Task: estimate the ωB97X-D3(BJ) result for the gas-phase reaction Ru(cyclo[CHCHCHCHN])(EtCp) + Si(OH)(NH2)3 → Ru(OSi(NH2)3)(EtCp) + cyclo[CHCHCHCHNH] (second reactant: a molecular model of a silanol on nitride; surface modeled: silicon nitride) (remark: the new group bends back onto the metal, which a surface may not allow).
Answer: ΔS_rxn at 298 K and 1 bar -4.1 J/(mol K) and ZPE contribution to the enthalpy of reaction 2.2 kJ mol⁻¹

Task: estimate the r²SCAN+rVV10//rev-vdW-DF2 result for the reaction Co(Me-amd)* + H* → Co* + HMe-amd* on Si-terminated CoSi2(111) (HMe-amd: N,N'-dimethylacetamidine, Me-amd: N,N'-dimethylacetamidinate) (remark: this method puts whole depositions too far uphill).
Answer: surface reaction energy ΔE, each adsorbate in its own cell 0.51 eV

Task: estimate the transition-state theory on ωB97M-V//r²SCAN+rVV10 result for the reaction O-H* + Ru(tmm)(CO)3 → O-Ru(CO)3(tmm·H)* (Ru(tmm)(CO)3 = tricarbonyl(trimethylenemethane)ruthenium) at a full inhibitor layer of trimethoxy(propyl)silane (bound by Si(nPr)(OMe)3 + H* → SiC5H13O2* + CH4O; 2.5 per nm²), less one molecule per cell, on a-HfO2 with a surface OH coverage of 6.7 per nm² (1.19 nm² surface unit cell, gas-phase pressure of 10 Pa) (remark: not checked against measurements; one patch of a glass that a learned potential made; other bonds change too; with estimated vibrations).
Answer: log10(r_net / s⁻¹) per site at 150 °C, competing reactions neglected -13.6, log10(r_net / s⁻¹) per site at 250 °C, competing reactions neglected -11.3 and log10(r_net / s⁻¹) per site at 350 °C, competing reactions neglected -9.8

Task: estimate the PBE0-D3(BJ)//ωB97X-D3(BJ) result for the reaction ZrH2F2(g) + e⁻ → ZrHF2⁺(g) + H⁻(g) + e⁻ (remark: not checked against measurements).
Answer: thermochemical threshold at 0 K 10.14 eV

Q: What does HSE06 + Boltzmann transport with a constant mean free path give for hexagonal Ti5Si3 (relaxed using the r2SCAN functional) (remark: not checked against measurements)?
A: The orbital magnetoresistance with the field perpendicular to the current (three-axis average, field × mean free path = 100 T nm) is 1.1 %, the orbital magnetoresistance with the field perpendicular to the current (three-axis average, field × mean free path = 1000 T nm) is 28 %, the longitudinal Lorentz-force magnetoresistance Δρ/ρ_0 (three-axis mean, B × mean free path = 100 T nm) is 0.28 % and the longitudinal Lorentz-force magnetoresistance Δρ/ρ_0 (three-axis mean, B × mean free path = 1000 T nm) is 7.6 %.

Q: What does HSE06 on r²SCAN+rVV10 geometries give for Ti:Hf0.5Zr0.5O2 in the antipolar Pbca phase, 12.5 cation% Ti (fully relaxed, single Hf14Zr14Ti4O64 SQS) (remark: not checked against measurements)?
A: The E_HOMO − E_HOMO(polar Pca2_1 phase), anion-aligned is -0.10 eV and the lowest unoccupied level relative to that of the polar Pca21 phase, aligned at the anions is -0.11 eV.

Task: estimate the r²SCAN on HSE06 geometries result for a Si_i center in alpha-quartz SiO2 (charge +3, spin 1/2, about C1 symmetry, nucleus: O with 2 Si at 1.60 to 1.64 Å, 3.02 Å from the atom with the most spin) (remark: this charge is never the stable one; in a test radical the isotropic part was over 25% off the all-electron value).
Answer: isotropic ¹⁷O hyperfine constant A_iso -30.7 MHz and ¹⁷O dipolar hyperfine coupling T (A∥ = a_iso + 2T) -4.36 MHz

Task: estimate the harmonic transition-state theory on optB88-vdW//rev-vdW-DF2 result for the reaction Al(C2H5)(EtCp)* → Al(EtCp)* + C2H5* on Al/Co-terminated CoAl(110) (remark: the same calculation in rev-vdW-DF2 missed its lab check on barriers).
Answer: log10 k_b (s⁻¹ per site, unit coverages) at 300 °C 1.0

Q: What does LAK on r²SCAN geometries give for a Zn atom (bonded to 4 O; 3.14 Å from the defect) at interstitial H (charge -1; as H on metal; nearest metals Zn at 1.6 Å, Ga at 2.0 Å, Zn at 3.0 Å, Zn at 3.1 Å and In at 3.2 Å) in low-density amorphous InGaZnO4 (5.53 g/cm³) (remark: such values missed their lab check; a learned potential made the glass; usually not the lowest form at this charge)?
A: The C_Q(⁶⁷Zn) is 29.4 MHz.

Q: What does rev-vdW-DF2 give for an overlayer of SiF on Si-terminated C54-phase TiSi2(111) (1.36 nm² surface supercell) (remark: at best metastable in rev-vdW-DF2)?
A: The eΦ at an adsorbate coverage of 5.9 per nm² is 5.85 eV and the average Bader charge per adsorbate at a coverage of 5.9 nm⁻² is -0.18 e.

Task: estimate the DFT (PBEsol) result for N atoms dispersed at random in the lattice interstices of CoSi in P2_13 (concentration of 3.1 per 100 host sites).
Answer: calculated density 6.71 g cm⁻³ and ΔV/V_0 vs. the defect-free crystal with equal site count (uncertainty ≥ 0.5 percentage points) 3.1 %

Q: What does r²SCAN ΔSCF on r²SCAN+rVV10 geometries give for a surface Mo atom (bonded to O and 10 Mo, and to F of the adsorbate; 1.1 Å below the adsorbate-free surface's top heavy atom) beside intact adsorbed SiF4 on Mo(110)-(2×1) with 0.5 ML of O in threefold hollow sites (adsorbed at a surface density of 0.89 × 10¹⁴ per cm²) (remark: its lab check passed, but had no case like this; partly dissociated, with a bond stretched by over 18%; at best metastable, as a reacted form is lower)?
A: The Mo 3d5/2 binding energy (referenced to the Fermi level, calibrated to one measured line) is 228.20 eV, the Mo 3d5/2 binding energy shift relative to the substrate peak is 0.31 eV, the initial-state contribution to the Mo 3d5/2 core-level shift relative to the substrate peak is 0.46 eV and the final-state contribution to the Mo 3d5/2 core-level shift relative to the substrate peak is -0.15 eV.

Q: What does harmonic transition-state theory on r²SCAN+rVV10//rev-vdW-DF2 give for the decomposition of chemisorbed or physisorbed CH3CH2CH2CH2 to surface-bound CH3CH2CH2CH and H on Al/Rh-terminated RhAl(110) (remark: the same calculation in rev-vdW-DF2 missed its lab check on barriers)?
A: The log10 k_f(200 °C) in s⁻¹ is 6.9, the log10 k_f(300 °C) in s⁻¹ is 8.0, the log10 k_f(400 °C) in s⁻¹ is 8.7 and the log10 k_b (s⁻¹ per site, unit coverages) at 300 °C is 8.6.

Q: What does DD-r²SCAN give for Te on O's site in monoclinic ZrO2 in P21/c (on the O site with 3 Zr neighbours at a mean 2.09 Å, net spin 1 μB at charge +1 and 0 μB at charge 0) (remark: it has rearranged away from the named sites; one charge is never the lowest (negative U); such values missed their lab check)?
A: The energy released on relaxing charge state +1 from the equilibrium geometry of charge state 0 to its own is 0.97 eV, the S (q = +1, from the q = 0 geometry) is 34, the effective phonon energy ħΩ in charge state +1, along the +1/0 configuration coordinate is 23 meV, the energy released on relaxing charge state 0 from the equilibrium geometry of charge state +1 to its own is 1.16 eV, the S (q = 0, from the q = +1 geometry) is 40 and the effective phonon energy ħΩ in charge state 0, along the +1/0 configuration coordinate is 24 meV.

Task: estimate the CCSD(T)//ωB97X-D3(BJ) result for dissociative electron attachment to gas-phase SiH(NSi2H6) forming NSi2H6⁻ and SiH (remark: not checked against measurements).
Answer: thermochemical threshold at 0 K 1.65 eV

Q: What does r²SCAN+SOC + Boltzmann transport with a constant mean free path give for Heusler ScPd2In in Fm-3m (r2SCAN structure) (remark: not checked against measurements; the lattice has imaginary phonons at 295 K in one or more functionals)?
A: The orbital magnetoresistance with the field perpendicular to the current (three-axis average, field × mean free path = 100 T nm) is 0.88 %, the orbital magnetoresistance with the field perpendicular to the current (three-axis average, field × mean free path = 1000 T nm) is 28 %, the longitudinal Lorentz-force magnetoresistance Δρ/ρ_0 (three-axis mean, B × mean free path = 100 T nm) is 0.31 % and the longitudinal Lorentz-force magnetoresistance Δρ/ρ_0 (three-axis mean, B × mean free path = 1000 T nm) is 8.7 %.

Task: estimate the ωB97M-V//ωB97X-D3(BJ) result for the gas-phase dissociation ZnMe(GeH3) → Zn(GeH3) + CH3 (remark: not checked against measurements).
Answer: D_0 3.01 eV

Q: What does ωB97X-D3(BJ) give for gaseous SbCl2(NMe2)⁻ (doublet, anion of: dichloro(dimethylamido)antimony)?
A: The Sb partial atomic charge (Hirshfeld) is 0.22 e, the minimum Hirshfeld charge on a single Cl atom is -0.47 e, the highest q_Hirshfeld among the Cl atoms is -0.46 e, the Hirshfeld charge on the NMe2 ligand is -0.30 e, the net Hirshfeld spin population at the Sb site is 0.79 and the spin population (Hirshfeld) of each chlorine atom is 0.05.

Q: What does r²SCAN-D4//ωB97X-D3(BJ) give for the removal of one oxygen atom from an isolated RuOF3 molecule to leave RuF3 (remark: not checked against measurements)?
A: The D_0 is 4.46 eV.

Task: estimate the transition-state theory on optB88-vdW//r²SCAN+rVV10 result for the reaction O-H* + Hf(MeCp)2Me2 → O-Hf(MeCp)2Me* + CH4 (Hf(MeCp)2Me2 = dimethylbis(methylcyclopentadienyl)hafnium) on β-Si3N4(0001) with 6.0 OH and 6.0 NH per nm² (1.50 nm² cell, gas at 10 Pa) (remark: not checked against measurements; the slab has a lower form).
Answer: k_B T² d ln k_des/dT for the gaseous product at 250 °C 0.11 eV and log10 k in s⁻¹ for the product desorption step at 250 °C 11.8

Task: estimate the transition-state theory on r²SCAN+rVV10 result for the reaction Ru(EtCp)(dmpd) → Ru(dmpd)* + EtCp* (Ru(EtCp)(dmpd) = (2,4-dimethylpentadienyl)(ethylcyclopentadienyl)ruthenium) at a full inhibitor layer of ethanol (bound by EtOH → C2H5O* + ½ H2; 6.7 per nm²), less one molecule per cell, on bare TiN(100) (1.78 nm² cell, gas at 10 Pa) (remark: not checked against measurements; a surface atom is drawn up, over an unknown barrier; from a constrained structure, not a true saddle; its electronic state is in doubt; the final products' energy is unknown; with estimated vibrations).
Answer: log10(r_net / s⁻¹) per site at 150 °C, competing reactions neglected -42.4, log10(r_net / s⁻¹) per site at 250 °C, competing reactions neglected -34.6 and log10(r_net / s⁻¹) per site at 350 °C, competing reactions neglected -29.2

Q: What does rev-vdW-DF2 give for SiClF3* -> SiClF2* + F* on PtSi(011) with Si termination, in the b < a < c setting (remark: not checked against measurements)?
A: The surface reaction energy ΔE, each adsorbate in its own cell is -1.14 eV.

Q: What does r2SCAN meta-GGA give for wurtzite AlN with Ca on 16.7% of the cation sites and Zr on 16.7% of the cation sites ((0001) film at +2% biaxial strain, one quasi-random Al32Ca8Zr8N48 cell) (remark: the same calculation in r2SCAN+rVV10 missed its lab check)?
A: The electromechanical coupling coefficient k_t² is 16.2 %.

Q: What does ωB97M-V/SMD//B3LYP-D4 with no outer waters give for [Ce(HO2)3(H2O)4]+ in water (roughly bicapped square antiprismatic, singlet, ligand bound by 3 O and 3 OH, protonated at coordinated O ×3; ligand, in any protonation state: peroxide)?
A: The HOMO energy is -10.099 eV, the LUMO level (possibly a diffuse orbital) is -0.983 eV, the gas-to-solution transfer energy (continuum solvent model) is -393.6 kJ mol⁻¹ and the μ (center-of-mass origin) is 8.62 D.